Simulation summary

PBEsol predicts that Bi substituting for Ge in Ba2Ga3Al4Ge in P-4m2 (1 in 4) has a substitution energy E_sub of 0.70 eV. HSE06 gives the (001) surface of TaRh2 in I41/amd (12.0 Å film) an electron work function of 4.74 eV. PBEsol predicts that a Sc_U center in hexagonal UReB3 (uranium rhenium boride) in #194 (1 in 12) has a substitution energy E_sub of 0.25 eV. optB88-vdW gives tetragonal Ta-Sn compound TaSn2 (101) in #140 (8.6 Å film) an electron work function of 4.53 eV.